{"compound": "Ti6Au2N5", "space_group": "R-3m, no. 166", "method": "DFT-r2SCAN", "energy above competing phases [meV/atom]": 25}
{"compound": "V2Ni2O7", "space_group": "P21/c, no. 14", "method": "r2SCAN+rVV10", "energy of formation [eV per atom]": -2.12}
{"compound": "Al2CuPN4", "space_group": "I-42m, no. 121", "method": "DD-r2SCANH with spin-orbit coupling", "excess of the least direct gap over the band gap by DD-r2SCANH [eV]": 1.04}
{"compound": "MgCa2SeS2", "space_group": "P3m1, no. 156", "method": "DFT-r2SCAN", "volume [Å³ per atom]": 22.1}
{"compound": "Al2Pt2Ir", "space_group": "I4/mmm, no. 139", "method": "DFT-r2SCAN", "density [g/cm³]": 14.93, "cohesive energy [eV/atom]": 6.06, "states at Fermi level [per eV per atom]": 0.21}
{"compound": "Be2MnAs2", "space_group": "P-3m1, no. 164", "method": "DFT-HSE06", "calculated band gap [eV]": 0.57}
{"compound": "Li2KP", "space_group": "Pmmn, no. 59", "system": "(0 0 1) facet", "method": "DFT-r2SCAN", "ionization potential [eV]": 1.90}
{"compound": "2H-SiC", "space_group": "P63mc, no. 186", "system": "(10-10) facet", "method": "r2SCAN+rVV10", "ionization potential [eV]": 5.80, "measured": "SiC (cubic, F-43m): ionisation energy = 7 eV (photoemission threshold)"}
{"compound": "Zr5Y2O13", "space_group": "R3, no. 146", "system": "O vacancy", "method": "the study of a defect (r2SCAN, against HSE06's band edges)", "mid-gap formation energy of an O vacancy at the oxygen-poor limit [eV]": -2.38}
{"compound": "Al6TcSi16SeO48", "space_group": "P1", "method": "r2SCAN+rVV10", "remark": "the magnetic order is undecided", "largest atomic moment [μB]": 1.66, "magnetisation [T]": 0.04, "lead of parallel spins over the best other order [meV per magnetic atom]": 0.0}
{"compound": "AlNb3Zr2GeSi2", "space_group": "P21, no. 4", "method": "DFT-r2SCAN", "density [g/cm³]": 6.60, "energy above competing phases [meV/atom]": 8, "cohesive energy [eV/atom]": 6.07, "states at Fermi level [per eV per atom]": 0.16}
{"compound": "GaTeI", "space_group": "Pbca, no. 61", "method": "DFT-r2SCAN", "energy of formation [eV per atom]": -0.51}